First-principles data

We ran r2SCAN meta-GGA on an O atom (bonded to 3 In and 1 Zn at 2.13 to 2.28 Å) in In-Ga-Zn oxide (amorphous, 10:1:1 metal atomic ratio) (defect-free, quenched sample 2) (remark: such values missed their lab check; a learned potential made the glass) and found that its C_Q(¹⁷O) is 4.42 MHz and its ηQ is 0.50.
We ran r2SCAN meta-GGA on an O atom (bonded to 1 In and 3 Zn at 1.91 to 2.22 Å) in In-Ga-Zn oxide (amorphous, 1:3:6 metal atomic ratio) (defect-free, quenched sample 1) (remark: such values missed their lab check; a learned potential made the glass) and found that its C_Q(¹⁷O) is -3.53 MHz and its ηQ is 0.71.